DFT results

antiparallel bilayer of GaS midway between AbbA BaaB and AbbA CbbC stacking, registry given bottom first, anions in caps
functional: optB86b-vdW
remark: not checked against measurements; sensitive to the choice of valence shells
energy relative to AbbA BaaB stacking: 12.86 meV per unit cell
van der Waals gap (distance between facing atomic planes): 3.237 angstrom

antiparallel bilayer of InSe with its upper layer shifted 5/6 of the cell's long diagonal from AbbA AccA stacking, sites lettered from the bottom, anions in capitals, AbbA BaaB is at 1/3
functional: r²SCAN+rVV10
remark: not checked against measurements
energy relative to AbbA BaaB stacking: 55.01 meV per unit cell
van der Waals gap (distance between facing atomic planes): 3.565 angstrom

antiparallel bilayer of GaSe-type AlTe on InSe with its upper layer shifted 5/12 of the cell's long diagonal from AbbA AccA stacking, sites lettered from the bottom, anions in capitals, strained to a common lattice, AbbA BaaB is at 1/3
functional: r²SCAN+rVV10
remark: not checked against measurements
energy relative to AbbA BaaB stacking: 9.33 meV per unit cell
van der Waals gap (distance between facing atomic planes): 3.445 angstrom
dipole potential step (upper vacuum relative to lower vacuum): 104.2 mV

antiparallel bilayer of GaSe in AbbA CbbC stacking, registry given bottom first, anions in caps
functional: HSE06-D3(BJ) on r²SCAN+rVV10 geometries
remark: not checked against measurements; sensitive to the layer spacing, which this method didn't relax
energy relative to AbbA BaaB stacking: -3.90 meV per unit cell